Calculated properties

At the a mean-field microkinetic model on optB88-vdW//rev-vdW-DF2 (worse than guessing on published processes) level, thermal ALD of CoSi2 on Si-terminated CoSi2(111) from Co(EtCp)2, then SiH3CH3 (doses: 10 Pa for 2 s then 100 Pa for 10 s, with 5 s purges) (remark: this model missed its lab check; growth from the precursor alone may be false; the model has no sink for the precursor's carbon, so any that stays limits growth; no growth of CoSi2, with solid C favoured; that may be false, as this functional puts deposition too far uphill; not yet steady) shows a net Co growth per cycle (300 °C) of 0.10 atoms/nm² and a net Si growth per cycle (300 °C) of 0.20 atoms/nm².